First-principles data

At the MS-PBEl level, ZrPdSi (P31m) shows a density of states within about 0.4 eV of the Fermi level of 0.469 states/eV per atom.

At the r²SCAN level, a neutral Ge vacancy defect (site 4 of 4) in Ba<sub>3</sub>Ir<sub>4</sub>Ge<sub>16</sub> (Fmmm) (cell size N<sub>atoms</sub> = 46) shows a density of states within about 0.4 eV of the Fermi level of 0.414 states/eV per atom.

At the GGA-PBEsol level, Sr<sub>2</sub>As<sub>5</sub>P (Cm) shows a density of states within about 0.4 eV of the Fermi level of 0.144 states/eV per atom and an energy of mixing from SrP3 and SrAs3 in the C2/m structure of 9.635 meV/atom.

At the r²SCAN level, a Zn atom occupying a Mg lattice site (site 5 of 5) in Mg<sub>15</sub>Co (P-6m2) (substituted fraction x = 1/45) (remark: doubtful) shows a density of states within about 0.4 eV of the Fermi level of 0.347 states/eV per atom and a net spin moment of the cell of 5.415 μB.

At the BEEF-vdW level, a rubidium-for-sodium substitution (Rb_Na) in F6Na2Ru (P-31m) (1 in 6) shows a density of states within about 0.4 eV of the Fermi level of 0.375 states/eV per atom, a spin polarisation near the Fermi level of -97.61 %, a net spin moment of the cell of 6 μB and a largest spin moment on one atom of 1.567 μB.

At the GGA-PBEsol level, a B atom occupying a Si lattice site in TiOsRuSi (F-43m) (substituted fraction x = 1/8) shows a density of states within about 0.4 eV of the Fermi level of 0.219 states/eV per atom.

According to HISS, a neutral Zn-on-Ti antisite (site 3 of 3) in Ti5Ru4Zn (P4/mmm) (40-atom cell) has a density of states within about 0.4 eV of the Fermi level of 0.225 states/eV per atom.

At the r2SCAN+rVV10 level, a neutral O vacancy (next to 2 Fe) in Ba3Fe2PbO9 (P-3m1) (30-atom cell) shows a density of states within about 0.4 eV of the Fermi level of 0.083 states/eV per atom, a spin polarisation near the Fermi level of 60.17 %, a net spin moment of the cell of 18 μB and a largest spin moment on one atom of 3.600 μB.

According to GGA-PBEsol, ScIrPtZn (F-43m) has a density of states within about 0.4 eV of the Fermi level of 0.352 states/eV per atom.

At the GGA-PBEsol level, neutral antisite Au on the Zn sublattice in Y<sub>2</sub>AuZn (Fm-3m) (cell size N<sub>atoms</sub> = 32) shows a density of states within about 0.4 eV of the Fermi level of 0.759 states/eV per atom.

At the SOGGA11 level, a neutral Y vacancy defect in MgY<sub>2</sub>Pd<sub>3</sub>Al<sub>4</sub> (P-4m2) (cell size N<sub>atoms</sub> = 40) shows a density of states within about 0.4 eV of the Fermi level of 0.582 states/eV per atom.

According to DFT-LDA, a neutral Y vacancy defect in YNiCu (Pmma) (cell size N<sub>atoms</sub> = 24) has a density of states within about 0.4 eV of the Fermi level of 0.686 states/eV per atom.